Calculated properties

Calculations on WCo3 in Pmmm, #47 (spin-polarized, FM) with DFT-PBE yield a net spin moment of 0.57 Bohr magnetons per atom.
With DFT-PBEsol, we obtain for PtNi2 in P-3m1, #164 a net spin moment of 0.52 Bohr magnetons per atom.
Calculations on Ca3FeN3 in P63/m with DFT-PBEsol yield a net spin moment of 0.00 Bohr magnetons per atom.
With DFT-PBE, we obtain for calcium copper ruthenate in Im-3, #204 a net spin moment of 0.18 Bohr magnetons per atom.
With rev-vdW-DF2, we obtain for PdRuCo8 in P2/m (-2% biaxial strain in the (010) plane) a net spin moment of 1.23 Bohr magnetons per atom.
Calculations on Co3NiCu in R3m, #160 (uniaxial ε_[0001] = +1.6%, ε⊥ = 0) with DFT-PBE yield a net spin moment of 1.10 Bohr magnetons per atom.
Calculations on Y3CrC7 in Cmcm, #63 with DFT-PBE yield a net spin moment of 0.00 Bohr magnetons per atom.
With DFT-PBE, we obtain for KMn4Sn2 in I4/mcm, #140 a net spin moment of 0.00 Bohr magnetons per atom.
With DFT-PBEsol, we obtain for PrAu2Al2 in P4/nmm (-0.75% biaxial strain in the (110) plane) a net spin moment of 0.46 Bohr magnetons per atom.
Calculations on Fe2CoPd2Ni in Amm2 (-1.5% uniaxial strain along [010]) with DFT-PBEsol yield a net spin moment of 1.49 Bohr magnetons per atom.
With vdW-DF, we obtain for NiPtAg2Co4 in P4/mmm a net spin moment of 0.95 Bohr magnetons per atom.
With rev-vdW-DF2, we obtain for MnGeSSe in Pm, #6 a net spin moment of 1.21 Bohr magnetons per atom.